La2SbBi (R-3m) by r2SCAN => DOS near E_F (about ±0.2 eV) 0.096 states/eV per atom